First-principles data

When a neutral Cu(i) center in BaCeN2 (barium cerium nitride) [P63/mmc, no. 194] (32-atom cell, from the pure elements) is calculated with HSE06 (remark: doubtful: it includes the strain energy of another functional's geometry), the defect formation energy is 3.22 eV.

When a neutral Mg vacancy in Ba2MgSeO6 [Fm-3m] (40-atom cell, from the pure elements) is calculated with WC (remark: doubtful: it includes the strain energy of another functional's geometry), the defect formation energy is 6.81 eV.

When a (100) slab of Ca-Mg-Ni compound Ca2MgNi2 [Immm, no. 71] (6.2 Å film) is calculated with HSE06 (remark: doubtful), the density of states within about 0.2 eV of the Fermi level is 0.372 states/eV per atom.

When a (110) slab of FeAuSb4 (iron gold antimonide) [P2/m, no. 10] (6.3 Å film) is calculated with PBEsol+DMFT, the largest lasting moment of a d shell in the paramagnet is 0.376 μB, the largest instantaneous moment of a d shell is 1.756 μB and the mass enhancement of the quasiparticles is 1.289.

When a Ge(Si) center (site 4 of 4) in Hf2PdNiSi4 (hafnium palladium nickel silicide) [Pm, no. 6] (1 in 16) is calculated with r2SCAN+SOC, the density of states within about 0.4 eV of the Fermi level is 0.443 states/eV per atom.

We ran GGA-PBEsol on a Pb(Ti) center in Ti-Al compound TiAl2 [C2/m, no. 12] (1 in 18) (remark: doubtful: it relaxed to a cell whose proportions differ from the given one's by over 8%) and found that its substitution energy is 3.46 eV.

When a neutral C(i) center in Fe-Pt-Pd compound FePt4Pd4 [I4/mmm, no. 139] (27-atom cell) is calculated with GGA-PBEsol, the density of states within about 0.4 eV of the Fermi level is 1.009 states/eV per atom, the spin polarisation near the Fermi level is -13.45 % and the largest spin moment on one atom is 3.274 μB.

When the (11-20) surface of MgZn2O3 [P-3m1] (6.0 Å film) is calculated with rigid-ion Morse (force field), the surface energy is 1.94 J/m2.

We ran GGA-PBEsol on a Mn(Ru) center in Ru-Fe-Rh-Ga compound RuFeRhGa [F-43m, no. 216] (1 in 8) and found that its density of states within about 0.4 eV of the Fermi level is 0.713 states/eV per atom, its spin polarisation near the Fermi level is 27.11 %, its net spin moment of the cell is 33.93 μB and its largest spin moment on one atom is 3.064 μB.

When the (100) surface of BaMnPF [P4/nmm] (3.9 Å film) is calculated with GGA-PBEsol, the density of states within about 0.2 eV of the Fermi level is 0.474 states/eV per atom, the spin polarisation near the Fermi level is -71.70 % and the largest spin moment on one atom is 2.509 μB.

We ran PBEsol+DMFT on a Ga(Co) center in Co-Fe-Al compound Co2FeAl [Fm-3m, no. 225] (1 in 16) and found that its largest lasting moment of a d shell in the paramagnet is 2.539 μB and its largest instantaneous moment of a d shell is 2.755 μB.

When a P(O) center (next to 6 Ba) in Ba3NiO4 (barium nickel oxide) [R-3c, no. 167] (1 in 16) is calculated with r²SCAN, the computed widest gap near the Fermi level is 0.519 eV and the computed gap between filled and empty levels is 0.302 eV.